DFT results

With LDA, we obtain for B2 CoGa a density of states within about 0.2 eV of the Fermi energy of 0.646 states/eV per atom, an average Fermi velocity of 2.664 10⁵ m/s, an isotropically averaged Drude plasma energy of 4.159 eV and a mean ρ_0 × λ over crystal directions of 13.73 10⁻¹⁶ Ω m².
Calculations on Br₂Cu in C2/m ((001) biaxial strain, ε = -1.6%) with PBE+D3(BJ) yield a density of states within about 0.2 eV of the Fermi energy of 0.648 states/eV per atom, an average Fermi velocity of 3.613 10⁵ m/s, a total energy per atom referenced to zero strain of 2.326 meV per atom and an average in-plane stress (σ_xx + σ_yy)/2 (tensile > 0) of -0.946 GPa.
With PBE, we obtain for Ge₂TaV in Pmm2 a density of states within about 0.2 eV of the Fermi energy of 0.522 states/eV per atom and an average Fermi velocity of 4.415 10⁵ m/s.
Calculations on MoTi in Cmmm (applied [100]–[010] shear of +3.38%) with LDA yield a density of states within about 0.2 eV of the Fermi energy of 1.061 states/eV per atom, an average Fermi velocity of 4.928 10⁵ m/s, a total energy per atom referenced to zero strain of 2.692 meV per atom and a shearing stress of 1.652 GPa.